First-principles data

According to PBEsol + Landauer transport, a trilayer of hcp Ru(0001), an Ta-terminated B1 TaN(111) film 7 atomic planes thick, and hcp Ru(0001), listed bottom to top (stacking sequence from the bottom, 4:3:4 surface-cell match, coherency strain at most 0.3%, relative azimuthal rotation of close-packed rows between neighbours 30° then 30°) (remark: the same calculation in r2SCAN missed its lab check on sharp joins of pure metals; an idealized interface) has an areal resistance of 1.12 fΩ m², a R̄ of 65.1 % and a Landauer conductance per unit area of 0.5789 ×10¹⁵ S/m².
According to r2SCAN+rVV10, the reaction Si-N + H2 → Si-H + H-N of one molecule with one Si-N bond in Si₃N₄ in non-crystalline form (pre-reaction complex at one 1.79 Å bond chosen for its low TS energy, attacked Si coordinated by 4 N, leaving N by 3 Si at 108° and 123° to that bond) (remark: a learned potential made the glass) has a Si–N distance (attacked atom to leaving atom) of 1.79 angstrom, a Si···H separation of the attacked centre and the guest molecule's attacking atom of 2.89 angstrom, a H(attacking)–H(transferred) distance of 0.75 angstrom and a N···H distance (leaving atom to transferred atom) of 2.93 angstrom.
At the RPBE//rev-vdW-DF2 level, the reaction H2* → 2 H* on Ir(111) precovered with 5.8 CO per nm² (1.03 nm² cell) (remark: the saddle is mainly another motion than the bond's breaking; the clean surface's value is doubtful) shows a transition-state destabilization relative to the clean surface, both energies referenced to the gas (positive = less stable) of 0.13 eV.
According to TASK on r2SCAN geometries, silicon (space group Fd-3m) substitutionally doped with gallium to 3.9×10²⁰ atoms/cm³ (0.781 atomic percent) (regularly spaced neutral dopants, constrained to the pristine r2SCAN cell, no SO coupling) (remark: not checked against measurements) has an impurity scattering potential for holes (rms matrix element times cell volume) at q = 0.50 Å⁻¹ and 0.23 eV from the valence band edge of 50 eV Å³.
According to r2SCAN+rVV10, an F atom (in C4F3; bonded to C; F-C 1.34 Å) of reacted hexafluorobutadiene (split into 3 × F (on Al and Ru) and C4F3 (on Al and Ru)) on clean (110) surface of RuAl (surface coverage 1.00 nm⁻²) (remark: other products may be lower) has a height above the topmost non-hydrogen atom of the adsorbate-free surface of 3.3 angstrom.
At the r2SCAN ΔSCF on r2SCAN+rVV10 geometries level, a surface Hf atom (bonded to 6 O, and to F of the adsorbate; 3.2 Å below the adsorbate-free surface's top heavy atom; one of 2 alike) beside intact adsorbed HfF4 on amorphous HfO2 with 6.7 OH per nm² (coverage 0.84 per nm²) (remark: its lab check passed, but had no case like this; one small patch, and a learned potential made the glass; less sure for a transition metal in a compound) shows a Hf 4f7/2 relative binding energy (substrate line set to zero) of 0.47 eV, an initial-state component of the Hf 4f7/2 binding energy shift with respect to the substrate line of 0.33 eV and a core-hole screening contribution to the Hf 4f7/2 BE shift relative to the substrate signal of 0.14 eV.
According to rev-vdW-DF2//r2SCAN+rVV10, the reaction 1/2 H2(g) → H(surface) on H adsorbed on clean W(110), coverage 21.2 nm⁻² (lateral cell area of 0.85 nm²) (remark: r2SCAN+rVV10 missed its lab check) has a mean reaction energy between zero coverage and this coverage of -0.52 eV and a mean differential reaction energy over the coverage step from 14.2 per nm² to this coverage of -0.14 eV.
At the r2SCAN with semicore states level, a Zn atom (bonded to 4 O at 1.89 to 2.00 Å) in amorphous indium gallium zinc oxide with an atomic ratio of In:Ga:Zn = 5:1:3 (non-defective cell, melt-quench realization 1) (remark: such values missed their lab check; a learned potential made the glass) shows an electric quadrupole interaction constant C_Q(⁶⁷Zn) of 21.4 MHz.
At the B3LYP-D4/C-PCM level, the first transition state in the aqueous cleavage of the Si-O bond of Si(OH)3-OSn(OH)3 (a cluster model of a silicate of Sn) by HF (3 further explicit waters, etchant at 1 mol/L, associative path; at this point: Si-F forms) shows a Si(central)–O(leaving) bond length of 1.688 angstrom, a modulus of the imaginary frequency ω_i of 214 cm^-1, a r(Si–F, forming) of 2.254 angstrom and an angle θ between the incipient bond and the bond to the leaving group (LG) of 81 deg.
At the harmonic transition-state theory on rev-vdW-DF2 level, the reaction C2* → 2 C* on Ni/Si-terminated NiSi(010) (axes b < a < c) (remark: this method missed its lab check on barriers; the surface itself rearranges) shows a log₁₀ of the forward rate constant k_f (s⁻¹) at 200 °C of -1.0, a log₁₀ of the forward rate constant k_f (s⁻¹) at 300 °C of 1.4, a log₁₀ of the forward rate constant k_f (s⁻¹) at 400 °C of 3.1 and a log10 of the reverse rate coefficient in s⁻¹ per surface site at 300 °C, for unit coverages of the reacting species of 1.1.
At the PBEsol (partly with r2SCAN force constants) + T-matrix and Boltzmann transport level, P on Al's site in alpha-Al2O3 [R-3c] (charge +2, no free-carrier scattering, 1e20 defects/cm³, averaged over directions) (remark: the same calculation in r2SCAN missed its lab check on dopants that give free carriers; the defect's scattering is probably a little low) shows a lattice thermal conductivity κ_L at 300 K for a boundary mean free path of 20 nm of 11.3 W/(m K), a lattice thermal conductivity κ_L at 300 K for a boundary mean free path of 100 nm of 18.6 W/(m K) and a lattice thermal conductivity κ_L at 300 K for a boundary mean free path of 1000 nm of 27.6 W/(m K).
At the B3LYP-D4/C-PCM with no outer waters level, aqueous [SnF(OH)4(H2O)]⁻ (octahedral, singlet) shows a Sn–F bond length of 2.044 angstrom, a d_min(Sn–OH) of 2.036 angstrom, a maximum Sn–OH bond distance of 2.050 angstrom and a Sn–OH₂ distance of 2.371 angstrom.
According to harmonic transition-state theory on rev-vdW-DF2, dissociation of adsorbed Co(CH₃CH(CH₂)NC(CH₃)NCH(CH₃)CH₃) into adsorbed Co and adsorbed CH₃CH(CH₂)NC(CH₃)NCH(CH₃)CH₃ on Co/Si-terminated CoSi(100) (remark: this method missed its lab check on barriers; DFT didn't follow the whole path) has a log₁₀ of the forward rate constant k_f (s⁻¹) at 200 °C of 1.4, a log₁₀ of the forward rate constant k_f (s⁻¹) at 300 °C of 3.3, a log₁₀ of the forward rate constant k_f (s⁻¹) at 400 °C of 4.7 and a log10 of the reverse rate coefficient in s⁻¹ per surface site at 300 °C, for unit coverages of the reacting species of 6.7.
According to r2SCAN-D4//ωB97X-D3(BJ), the gas-phase dissociative ionization e⁻ + HiPr-amd → CH3CHNHC(CH3)NCH(CH3)2⁺ + CH3 + 2 e⁻ (parent molecule: N,N'-diisopropylacetamidine) has an E_th (thermochemical, 0 K) of 8.75 eV.
According to LAK on r2SCAN geometries, an O atom (bonded to 1 In and 2 Ga; 3.57 Å from the defect) at interstitial H (charge -1; as a hydroxyl; nearest metals Ga at 2.4 Å, Zn at 2.4 Å, Ga at 2.6 Å, In at 2.8 Å and Zn at 2.9 Å) in amorphous indium gallium zinc oxide with an atomic ratio of In:Ga:Zn = 2:2:1 (remark: such values missed their lab check; a learned potential made the glass; it may ionize in a larger cell; metals trap two of the electrons, and in HSE06 such forms are almost never as stable as charge +1) has a C_Q (e²qQ/h) of ¹⁷O of 4.78 MHz.
According to r2SCAN+rVV10, the band of the Si-N stretch of N bonded to two C and Si (mixed with the motion of the slab's own bonds; one mode per cell) at the reacting site after the step Si-H* + Hf(NEtMe)4 → Si-NEtMe* + HfH(NEtMe)3 on H-terminated Si(100)-(2×1) (one H per dimer atom) (lateral cell size 1.2 nm²) (remark: the product may have lower forms) has an avg. bond length (stretching bonds) of 1.731 angstrom, a Cartesian force constant of the bonded pair projected onto the bond axis of 20.1 eV/Å² and a fraction of the band's vibrational character from the assigned motion of 38 %.
According to HISS, a missing O atom in baddeleyite (ZrO₂) (O sublattice position coordinated by 4 Zr atoms, mean separation 2.21 Å, total spin magnetization 0 μB (charge state 0), 1 μB (charge state -1)) (remark: from an extrapolated curve; such values missed their lab check) has a reorganisation energy λ for q = -1, starting at the q = 0 equilibrium geometry of 0.69 eV and an electron–phonon coupling strength (Huang–Rhys factor) in charge state -1, from the geometry of charge state 0 of 14.
At the r2SCAN with semicore states level, an O atom (bonded to 2 Ga and 1 Zn at 1.86 to 1.96 Å) in a-InGaZnO₄ (low density, 5.53 g/cc) (non-defective cell, melt-quench realization 6) (remark: such values missed their lab check; a learned potential made the glass) shows a C_Q (e²qQ/h) of ¹⁷O of 6.18 MHz.
At the RPBE//rev-vdW-DF2 level, MoO₂Cl₂(a) + Si(a) → MoO₂Cl(a) + SiCl(a) on Mo₃Si(110) (Si-terminated) (remark: the barrier may be too low, as DFT didn't follow the whole path) shows an activation energy relative to the separately adsorbed reactants of 0.68 eV.
According to CCSD(T)//ωB97X-D3(BJ), dissociative electron capture by gaseous BH₂(NH₂) to form the BH₂⁻ anion and neutral NH₂ (remark: not checked against measurements; a ground state's spin is unsure) has an E_th (thermochemical, 0 K) of 5.75 eV.
According to B2GP-PLYP-D3(BJ)//ωB97X-D3(BJ), the gas-phase dissociative ionization e⁻ + IrCp(CO)(CNMe) → IrCp(CNMe) + CO⁺ + 2 e⁻ (CNMe: methyl isocyanide) (remark: not checked against measurements; a ground state's spin is unsure) has an E_th (thermochemical, 0 K) of 17.31 eV.
At the r2SCAN+rVV10 level, perovskite-type CaSnO₃ (stress-free Pnma structure) (remark: not checked against measurements) shows a VBM O fraction of 0.93, an O weight at the conduction band minimum (CBM) of 0.52, a Sn weight at the conduction band minimum (CBM) of 0.39 and a Ca weight at the conduction band minimum (CBM) of 0.09.
At the ωB97X-D3(BJ) level, the complex formed between MoBr₄ and SiH₃ prior to the gas-phase abstraction yielding MoBr₃ and SiH₃Br (on the quartet potential energy surface) shows a distance between the Mo and Br atoms whose bond is broken in the reaction of 2.39 angstrom, a Mo-Br Mayer bond order (bond broken by the reaction) of 1.09, a distance between the Si and Br atoms that become bonded in the reaction of 3.08 angstrom and a Si-Br Mayer bond order (bond formed by the reaction) of 0.11.
At the PBE0-D3(BJ)//ωB97X-D3(BJ) level, the gas-phase dissociative electron attachment e⁻ + Sn(hmds) → Sn⁻ + hmds (hmds: bis(trimethylsilyl)amido) (remark: not checked against measurements) shows an E_th (thermochemical, 0 K) of 1.93 eV.
According to r2SCAN on r2SCAN+rVV10 geometries, one HCl molecule in hydrogenated amorphous SiC with 42 atomic percent hydrogen (simulated as Si₄₀C₄₄H₆₀) (site of lowest insertion energy in one supercell, nearest atom of the unperturbed glass 2.29 Å from its center, tightest contact H–C 1.70 Å) (remark: not checked against measurements; the glass is a bond-switching model; for the intact gas, which may also react with the glass) has an insertion energy (from the gas phase, negative when bound) of 0.16 eV.
At the DFT (r2SCAN) level, an O atom (bonded to 4 Ga; 3.84 Å from the defect) at interstitial H (charge +1; as a hydroxyl; nearest metals Ga at 2.4 Å, Ga at 2.5 Å, In at 2.7 Å, Ga at 2.8 Å and Ga at 3.0 Å) in amorphous In-Ga-O with In:Ga = 1:5 (remark: not checked against measurements; a learned potential made the glass; without the cell's charged background, about 0.2 eV higher per unit of positive charge; with the core hole its sign may differ) shows an initial-state O 1s core-level shift (CLS) from the mean O binding energy in the defect-free film of 0.25 eV and an initial-state O 1s core-level binding energy shift relative to the same atom in the defect-free structure of 0.14 eV.
According to HSE06-D3(BJ) on r2SCAN+rVV10 geometries, one H2 molecule on free-standing pristine hexagonal bilayer SiO2 (in its well within the opening) has a theoretical HOMO–LUMO gap at the Γ point in a periodic sheet of 84 atoms of 7.44 eV.
At the B2GP-PLYP-D3(BJ)//ωB97X-D3(BJ) level, gaseous SrI2 (name: strontium diiodide) (remark: not checked against measurements) shows an ionization energy without geometry relaxation of 8.82 eV, an adiabatic ionization energy (AIE) including structural rearrangement of the cation of 8.12 eV and an EA_adiab of 1.28 eV.
According to ωB97M-V//r2SCAN+rVV10, Ti(OiPr)4 adsorbed on fluorinated wurtzite ZnO(10-10), with 11.9 F per nm² (coverage 0.50 per nm², intact) (remark: not checked against measurements; the surface is metastable, as it has a lower form; a bond of the surface opens) has an adsorption energy (negative if bound) of -2.37 eV.
At the HSE06 on r2SCAN+rVV10 geometries level, layered hexagonal (held flat) GaN with La on 8.33% of the cation sites (clamped to the wurtzite phase's (0001) plane at +3% biaxial strain, one quasi-random Ga44La4N48 cell) (remark: this method missed its lab check) shows a theoretical band gap (counting any defect levels) of 2.55 eV.
At the PBEsol + Boltzmann transport with a constant mean free path level, YCoGa₅ [P4/mmm, #123] (r2SCAN lattice parameters and atomic positions) (remark: the same calculation in r2SCAN missed its lab check; the mean Hall coefficient's sign depends on the scattering that is assumed) shows a Hall carrier concentration n_H at 295 K (from the magnitude of the mean R_H) of 5.67 ×10²² cm⁻³ and a Hall mobility per nm of mean free path at 295 K of 0.685 cm²/(V s).
According to ωB97X-D3(BJ), gaseous ZnMe(nBu) (name: butyl(methyl)zinc) has a shortest centre–ligand Zn–C bond distance of 1.945 angstrom, a longest center-to-ligand Zn–C distance of 1.955 angstrom and an angle C-Zn-C of 180 deg.